Simulation summary

Formula & Space group & System & Functional & Remark & Result \\
\hline
reaction Cu(C2H5)* → Cu* + C2H5* on Al/Cu-terminated θ-CuAl2(101) & - & - & harmonic transition-state theory on rev-vdW-DF2 & this method missed its lab check on barriers & log10 of the forward rate constant in s⁻¹ (200 °C) 12.4; log10 of the forward rate constant in s⁻¹ (300 °C) 12.4; log10 of the forward rate constant in s⁻¹ (400 °C) 12.4; log10 of the backward rate constant in s⁻¹ (300 °C, per site at unit coverages) 10.0 \\
p(2×2)-O/Ir(111) (0.25 ML, fcc hollow) & - & Si atom (bonded to F and 3 C) of intact adsorbed SiMe3F, coverage = 0.98/nm2 & PBEsol ΔSCF on r2SCAN+rVV10 geometries & its lab check passed, but had no case like this; the hole is probably overscreened in this small cell & core-level Si 2p3/2 binding energy (from the Fermi level, calibrated to one measured line) 100.95 eV \\
T-phase (P4mm) PbTiO3 (001) layer between two grounded Cu (001) contacts & - & 17 cation planes, terminated by TiO2, fcc Cu electrodes lattice-matched to the film by strain, abrupt single-domain supercell & PBEsol with a finer k-mesh on r2SCAN+rVV10 geometries & the same calculation in r2SCAN+rVV10 missed its lab check; the electrode is strained by up to 8.7%; carriers spilled into the film in r2SCAN+rVV10, so barriers and fields reflect a pinned band edge, not the interface; includes any change in the interface's bonding & change in the electron barrier on polarization switching (pointing away from the electrode minus toward it) 0.87 eV \\
amorphous In-Ga-Zn oxide (In:Ga:Zn = 1:2:1) & - & metal with the most spin at an O vacancy (charge +1) & DFT-r2SCAN & not checked against measurements; a learned potential made the glass; this method's Ga and In couplings were 30 to 70% too small in two measured radicals; the isotropic part lacks core polarization; such forms are almost never the stable ones; some sites aren't minima in HSE06 & isotropic ⁶⁹Ga hyperfine coupling (mean over 25 sites where that is Ga) 2077 MHz; isotropic ⁶⁹Ga hyperfine coupling (lowest of 25 sites where that is Ga) 740 MHz; isotropic ⁶⁹Ga hyperfine coupling (highest of 25 sites where that is Ga) 3813 MHz; scatter (1σ) of the isotropic ⁶⁹Ga hyperfine coupling (over 25 sites where that is Ga) 948 MHz \\
Ni2Si & Pnma, no. 62 & interstitial molybdenum atom (Mo_i) & DFT-r2SCAN & not checked against measurements; it pushes an atom of Ni off its site & solution energy (against bulk Mo) 3.89 eV \\
amorphous oxide with a metal composition of In:Ga:Zn = 2:3:1 & - & In atom (bonded to 5 O; to 6 O without the defect; 2.42 Å from the defect) at an O vacancy (charge 0; the missing O was bonded to 2 In and 2 Ga; nearest metals In at 1.9 Å, Ga at 1.9 Å, Ga at 2.4 Å, In at 2.4 Å and In at 3.6 Å) & LAK on r2SCAN geometries & such values missed their lab check, which had only other elements; a learned potential made the glass & quadrupole coupling C_Q of ¹¹⁵In 152 MHz \\
hydrogen-covered germanium (001) 2×1 surface & - & neutral Pb atom on Ge's site, lateral cell area of 1.28 nm² & HSE06-D3(BJ)//r2SCAN+rVV10 & r2SCAN+rVV10 missed its lab check & segregation energy from the ninth atomic layer to the sixth atomic layer (negative if favourable) -0.01 eV \\
bare Co(0001) surface & - & N atom (bonded to 2 C) of intact adsorbed 1,2,4-triazole, coverage = 1.19/nm2 & r2SCAN on r2SCAN+rVV10 geometries & a charge-transfer final state, so the main line may lie higher & Bader charge of N (with the core hole, counting its charge) -1.17 e; adsorbate's gain of Bader electrons with the core hole (which overstates the charge transfer) 0.70 \\
amorphous In-Zn oxide (In:Zn = 1:3) & - & O atom (bonded to 1 In and 3 Zn at 1.98 to 2.20 Å) (the higher in coupling of 2 such), defect-free, quenched sample 7 & LAK on r2SCAN geometries & such values missed their lab check; a learned potential made the glass & quadrupole coupling C_Q of ¹⁷O 3.36 MHz \\
amorphous oxide with a metal composition of In:Ga:Zn = 1:1:2 & - & O atom (bonded to 1 In, 1 Ga and 1 Zn; 3.07 Å from the defect) at an O vacancy (charge 0; the missing O was bonded to 1 In and 2 Zn; nearest metals Zn at 1.6 Å, Zn at 1.6 Å, In at 2.1 Å, Zn at 2.8 Å and In at 3.0 Å) & LAK on r2SCAN geometries & such values missed their lab check; a learned potential made the glass & quadrupole coupling C_Q of ¹⁷O 4.76 MHz \\
a-HfO2-coated a-InGaZnO4 & - & model's 4 O atoms bonded to two Hf, one In and one Zn in the amorphous HfO2 in a stack & PBEsol on HSE06 geometries & atoms' shifts narrowly missed their lab check; one small model of the interface & mean initial-state O 1s binding-energy shift (relative to the mean line inside the amorphous HfO2) 0.32 eV; lowest initial-state O 1s binding-energy shift (relative to the mean line inside the amorphous HfO2) 0.13 eV; highest initial-state O 1s binding-energy shift (relative to the mean line inside the amorphous HfO2) 0.60 eV \\
wurtzite AlN & - & oxygen–titanium complex (ON–TiAl), charge 0, spin 1, about Cs symmetry, nucleus: Ti with 3 N at 2.06 to 2.14 Å and 1 O at 2.16 Å, part of the defect and with the most spin & DFT-HSE06 & transition-metal guests' couplings missed their lab check; much of the isotropic part may be the PAW potential's error; the orbital term is left out, and may be large & principal ⁴⁷Ti hyperfine value (smallest in size) 28.1 MHz; principal ⁴⁷Ti hyperfine value (middle in size) 34.8 MHz; principal ⁴⁷Ti hyperfine value (largest in size) 37.5 MHz; core-polarization part of the isotropic ⁴⁷Ti hyperfine coupling 47.3 MHz \\
free-standing (001) slab of polar orthorhombic (Pca21) HfO2 with 6 cation layers & - & c as the polar axis, (1×2) cell, adsorbates: 2 OH⁻ (positive face) and 2 H⁺ (negative face), defects per 52 Å² cell: 2 Lu_Hf and 1 V_O, dopant site: outermost cation layer at the negative polar face & LDA on r2SCAN+rVV10 geometries & the same calculation in r2SCAN+rVV10 missed its lab check; includes a rearrangement of a face with the dopants in the middle & segregation energy from the film's middle (negative if favorable) -0.209 eV per Lu \\
TiN(001)/a-SiO2/TiN(001) stack with 1.7 extra O atoms per nm² & - & O atom (bonded to 2 Si at 1.61 to 1.66 Å with an angle of 134°; 2.6 Å from the defect's centre; 3.7 Å into the amorphous SiO2 from the electrode's outer plane) at an O vacancy (3.9 Å into the amorphous SiO2 from the electrode's outer plane) in a stack & LAK ΔSCF on r2SCAN geometries & atoms' shifts narrowly missed their lab check; one small model of the interface; the shift's zero is unsure by a few tenths of an eV & core-level O 1s binding-energy shift (relative to the mean line 3 to 5.5 Å from the metal in the amorphous SiO2 without the defect) -0.13 eV \\
reaction Al(acac)(CH3)2* → Al(CH3)2* + acac* on Al/Cu-terminated η2-CuAl(001) (axes b < c < a) & - & acac: acetylacetonate & rev-vdW-DF2 & this method puts whole depositions too far uphill & reaction energy (each species adsorbed separately) 0.94 eV \\
β-Si3N4 (0001) with surface densities of 6.0 nm⁻² for NH2 and 6.0 nm⁻² for NH & - & C atom (in a molecule with no bond to the surface; bonded to 3 H and O; one of 3 alike) of intact adsorbed SiPh(OMe)3, coverage = 0.67/nm2 & PBEsol ΔSCF on r2SCAN+rVV10 geometries & its lab check passed, but had no case like this & core-level C 1s binding energy (from the vacuum level of the adsorbate-free surface, calibrated to one measured line) 291.17 eV \\
the reaction Hf(MeCp)2(NH2)* → Hf(MeCp)2(NH)* + H* on Hf/N-terminated HfN(100) & - & - & RPBE//rev-vdW-DF2 & - & activation barrier from the adsorbed reactant 1.37 eV \\
α-cristobalite SiO2(101) surface with 4.9 single silanol groups/nm² & - & reaction Zn-O-H* + ZnEt2 → Zn-O-ZnEt* + C2H6 (next cycle's ligand exchange; following O-H* + ZnMe2 → O-ZnMe* + CH4 and then O-ZnMe* + H2O → O-Zn(OH)* + CH4; the grafted Zn is bonded to one O and one OH of the surface), lateral cell size 1.63 nm² & RPBE//r2SCAN+rVV10 & not checked against measurements; the reference surface relaxed to a lower form & adsorption energy before reaction (negative if bound) 0.58 eV; reaction energy (from the separated reactants to the separated products) -0.64 eV; reaction energy (from the separated reactants to the adsorbed products, before desorption) -0.38 eV; desorption energy of the gaseous product -0.26 eV \\
V_O + 2 F near the a-La2O3/a-SiO2 interface & - & 1.8 Å deep in a-La2O3, measured from interface 1 & DFT-r2SCAN & one site in one model; shallow levels aren't counted; includes a wider rearrangement of the stack & stable charge with the Fermi level at the VBM of amorphous La2O3 2 e; stable charge with the Fermi level at the CBM of amorphous La2O3 0.00 e \\
breakdown of RhCl(CO)* into RhCl* and CO* on an Rh(211) surface carrying a preadsorbed O layer of 15.0 atoms per nm² & - & lateral cell area: 1.07 nm² & harmonic transition-state theory on optB88-vdW//rev-vdW-DF2 & the same calculation in rev-vdW-DF2 missed its lab check on clean surfaces' barriers; the surface itself rearranges; the layer rearranges into a higher form than its reference, and a lower one may exist; an adsorbed state may be short-lived; the search may have missed a lower arrangement of the layer & log10 of the backward rate constant in s⁻¹ (300 °C, per site at unit coverages) 2.1 \\
gas-phase dissociation YH(NMe2)2 → Y(NMe2)2 + H & - & - & ωB97M-V//ωB97X-D3(BJ) & not checked against measurements & bond dissociation energy at 0 K 3.16 eV \\
h-BN & P6_3/mmc, no. 194 & carbon–vacancy complex (CB–VN), expt. lattice, defect charge +1, total spin 1/2, symmetry ≈ C2v & PBEsol on HSE06 geometries & - & net spin on all the B atoms 0.38 electrons; net spin on all the C atoms 0.54 electrons; net spin on all the N atoms 0.09 electrons \\
alpha-Al2O3 & R-3c, no. 167 & zinc–zinc complex (ZnAl–ZnAl), charge 0, spin 1, about Ci symmetry, nucleus: Al with 6 O at 1.84 to 2.00 Å, 1.85 Å from the atom with the most spin, mean of 2 alike & PBEsol on HSE06 geometries & HSE06, which gave the structure, may spread the hole too far; the isotropic part lacks core polarization & isotropic ²⁷Al hyperfine coupling a -6.22 MHz; axial ²⁷Al hyperfine coupling b (A∥ = a + 2b) 0.37 MHz \\
hexagonal La2O3 & P-3m1 & Co on La's site, charge -1, spin 3/2, about C3v symmetry, nucleus: La with 8 O at 2.35 to 3.24 Å, 5.32 Å from the atom with the most spin & DFT-HSE06 & - & net spin on the atom (in its Voronoi cell) 0.002 electrons \\